Simulation summary

| Compound | Space group | Case | Functional | Remark | Result | experimental value |
|---|---|---|---|---|---|---|
| clinopyroxene MgGeO3 | C2/c | +2.4% uniaxial strain along [001] | GGA-PBEsol | - | electron effective mass 0.34 electron masses | - |
| NbWSe₄ | - | two-dimensional (2D) nanosheet | GGA-PBEsol | - | formation energy -0.70 eV per atom | - |
| HfO2 | Pca21 | +2% biaxial strain in the (001) plane | HSE06 | - | calculated band gap 6.04 eV | HfO2 (phase not stated): band gap 5.6 eV (approximate, gate dielectric) |
| C15 ZrMn₂ | Fd3̄m, #227 | FM | GGA-PBE | - | volume 14.4 Å³ per atom | - |
| WGePbO₆ | P2, #3 | 2 GPa | GGA-PBEsol | doubtful | electron effective mass 1.87 electron masses | - |
| TaNbC2 | Imm2 | - | r²SCAN | - | volume 11.6 Å³ per atom | - |
| Ta₃VO₁₀ | Pm, #6 | 6 GPa | MACE-MPA-0+D3(BJ) (machine-learned potential) | - | volume 11.6 Å³ per atom | - |
| Co3PdMn3 | R3 | - | PET-OMat-S (machine-learned potential) | - | bulk modulus 45 GPa | - |